Computed values

## neutral Mg atom interacting with a neutral Ti atom in vacuum, classical trajectories on the repulsive branch of the lowest potential curve found, at the stated c.m. energy
scalar-relativistic LDA results
remark: not checked against measurements
elastic momentum-transfer cross section Q_m at 100 eV: 3.04 Å²
elastic momentum-transfer cross section Q_m at 300 eV: 1.61 Å²
elastic momentum-transfer cross section Q_m at 1000 eV: 0.721 Å²
elastic momentum-transfer cross section Q_m at 3000 eV: 0.319 Å²